First-principles data

1. InGaSSe (space group P3m1), sheet, 3 layers: PBE+D3(BJ) mean distance to the nearest neighbour 2.511 Å, height between the outermost atoms 21.20 Å, mean spacing of the layers 8.083 Å
2. GeS₄Sn (space group P2/m), 2D slab, 1 layer: PBE0@PBE ionization energy 7.44 eV